Simulation summary

1. tetragonal Cu2IrWRe2S8 in I-42m, tetragonal: r2SCAN meta-GGA calculated density 8.01 g/cm³, E_compound − E_competing phases 46 meV per atom, crystal binding energy relative to isolated atoms 4.96 eV/atom
2. tetragonal Cu3InAlBi3 in P4/nmm, tetragonal: r2SCAN+rVV10 calculated density 9.13 g/cm³, E_compound − E_competing phases 177 meV per atom, crystal binding energy relative to isolated atoms 3.23 eV/atom, DOS at EF 0.36 per eV per atom
3. hexagonal Cu2FeSc4AlO10 in P-6m2, hexagonal: r2SCAN+U calculated density 4.32 g/cm³, E_compound − E_competing phases 31 meV per atom
4. InBi in P63mc: r2SCAN+rVV10 calculated density 7.11 g/cm³, E_compound − E_competing phases 15 meV per atom, crystal binding energy relative to isolated atoms 2.62 eV/atom, DOS at EF 0.02 per eV per atom
5. monoclinic La2VO5 in P2_1/c, monoclinic: r2SCAN+U calculated density 5.63 g/cm³, E_compound − E_competing phases 8 meV per atom
6. fcc iridium: r2SCAN meta-GGA calculated density 22.47 g/cm³, E_compound − E_competing phases 0 meV per atom, crystal binding energy relative to isolated atoms 7.12 eV/atom, DOS at EF 0.87 per eV per atom; vs experimental value: density = 22.55 g/cm³ (299 K, X-ray), cohesive energy = 6.93 eV per atom (sublimation energy)
7. CuOsO3 in R-3c: r2SCAN+U calculated density 9.68 g/cm³
8. hexagonal ScRuAs in P-62m, hexagonal: r2SCAN meta-GGA calculated density 7.57 g/cm³, E_compound − E_competing phases -1 meV per atom, crystal binding energy relative to isolated atoms 5.46 eV/atom, DOS at EF 0.31 per eV per atom